Simulation summary

tetragonal PbTiO3 (P4mm), N interstitial defect (N_{i}) by r2SCAN (remark: the spin is unsure; a lower state may be missing; this charge state isn't settled) -> on-site magnetic moment of N in the 0 charge state, integrated over the PAW sphere 0.40 Bohr magnetons